O$_{2}$SSeTh$_{2}$ (P4mm, tetragonal); LDA (remark: doubtful: it includes the strain energy of another functional's geometry); energy of mixing ΔE$_{mix}$ (reference states: ThOSe and ThOS, both in space group P4/nmm): 11.09 meV/atom